Computed values

Calculations on Na3MnRh3S8 (space group R-3m, #166) with r2SCAN + spin-orbit coupling yield a Mn orbital magnetic moment (spin quantization axis along [−0.32 −0.64 1]) of 0.001 μB and an orbital magnetic moment of manganese with spins along the a axis of 0.005 μB. With r2SCAN + spin-orbit coupling, we obtain for YFe2SiP (space group I4mm, #107) a Fe orbital moment for magnetization along [1 −1 0] of 0.060 μB and a Fe orbital moment for magnetization along [110] of 0.057 μB. Calculations on Cr2MnAuN (space group Pmm2) with r2SCAN + spin-orbit coupling yield an orbital moment per Mn atom (M ∥ c) of 0.006 μB and a m_orb(Mn) for M ∥ b of -0.004 μB. Calculations on Co2Rh2Ir3 (space group C2/m) with r2SCAN + spin-orbit coupling yield a Co orbital magnetic moment (spin quantization axis along [−0.26 0 1]) of 0.096 μB, a Rh orbital magnetic moment (spin quantization axis along [−0.26 0 1]) of 0.002 μB and a m_orb(Co) for M ∥ b of 0.086 μB. Calculations on CrMn6GaN2 (space group P4/mmm) with r2SCAN + spin-orbit coupling yield an orbital moment per Cr atom (M ∥ c) of -0.014 μB and an orbital magnetic moment of chromium with spins along the a axis of -0.015 μB. Calculations on Mn2Pd8Zn (space group C2/m, #12) with r2SCAN + spin-orbit coupling yield a m_orb(Mn) for M ∥ b of 0.018 μB and a Mn orbital moment for magnetization along [104] of 0.016 μB. Calculations on MnGe2 (space group I4/mcm, #140) with r2SCAN + spin-orbit coupling yield a Mn orbital moment for magnetization along [1 −1 0] of 0.021 μB, a Ge orbital moment for magnetization along [1 −1 0] of -0.002 μB, a Mn orbital moment for magnetization along [110] of 0.017 μB and a Ge orbital moment for magnetization along [110] of -0.001 μB. With r2SCAN + spin-orbit coupling, we obtain for Cr2TiO4 (space group I4_1/amd, #141) an orbital magnetic moment of chromium with spins along the a axis of -0.012 μB. Calculations on FeRu4Ir4 (space group I4/mmm, #139) with r2SCAN + spin-orbit coupling yield an orbital moment per Ir atom (M ∥ c) of 0.014 μB, a Fe orbital moment for magnetization along [110] of 0.099 μB, a Ru orbital moment for magnetization along [110] of 0.009 μB and an Ir orbital moment for magnetization along [110] of 0.010 μB. With r2SCAN + spin-orbit coupling, we obtain for Rb3MnBr5 (space group I4/mcm, #140) an orbital moment per Mn atom (M ∥ c) of 0.012 μB and an orbital magnetic moment of manganese with spins along the a axis of 0.014 μB. With r2SCAN + spin-orbit coupling, we obtain for FeNiIr2 (space group I-4m2, #119) an orbital moment per Fe atom (M ∥ c) of 0.095 μB, an orbital moment per Ni atom (M ∥ c) of 0.016 μB, an orbital magnetic moment of iron with spins along the a axis of 0.096 μB and an orbital magnetic moment of nickel with spins along the a axis of 0.018 μB. With r2SCAN + spin-orbit coupling, we obtain for SrMnGaP (space group P4/nmm, #129) an orbital moment per Mn atom (M ∥ c) of 0.010 μB and an orbital magnetic moment of manganese with spins along the a axis of 0.012 μB. Calculations on MnNi9Ge2 (space group P4/mmm, #123) with r2SCAN + spin-orbit coupling yield an orbital moment per Mn atom (M ∥ c) of 0.013 μB and an orbital magnetic moment of manganese with spins along the a axis of 0.015 μB. With r2SCAN + spin-orbit coupling, we obtain for FePt2Al4 (space group R-3m, #166) an orbital magnetic moment of iron with spins along the a axis of 0.080 μB, an orbital magnetic moment of platinum with spins along the a axis of 0.005 μB, a Fe orbital magnetic moment (spin quantization axis along [0.50 1 0.23]) of 0.073 μB and a Pt orbital magnetic moment (spin quantization axis along [0.50 1 0.23]) of 0.004 μB. With r2SCAN + spin-orbit coupling, we obtain for Mg2NbVO6 (space group R3, #146) a V orbital magnetic moment (spin quantization axis along [−0.18 −0.02 1]) of -0.029 μB and a V orbital magnetic moment (spin quantization axis along [0.19 1 0]) of -0.037 μB. Calculations on Rb2MnBr6 (space group Fm-3m, #225) with r2SCAN + spin-orbit coupling yield a Br orbital moment for magnetization along [1 1 −1] of 0.011 μB and a Br orbital moment for magnetization along [1 −1 0] of 0.011 μB.